{"formula": "O1 Pb1 Ti3", "sg": "#221", "xc": "HSE06 hybrid DFT", "remark": "doubtful: it includes the strain energy of another functional's geometry", "formation energy [eV/atom]": -1.07}
{"formula": "ordered PbMg3Se2Te1.5S0.5", "sg": "#42", "case": "-3% (001) biaxial strain, out-of-plane dimension fixed", "xc": "CHGNet 0.3.0 (machine-learned potential)", "energy difference ΔE with respect to the unstrained lattice [meV atom⁻¹]": 12.25, "mean in-plane stress σ∥ (positive = tensile) [GPa]": -2.039}
{"formula": "Sn3Ge6Si5", "sg": "R3m", "xc": "DFT (PBEsol)", "formation energy [eV/atom]": 0.09}
{"formula": "Cd1 Te7 Zn6", "sg": "#160", "xc": "HSE06 hybrid DFT", "calculated energy gap [eV]": 1.91}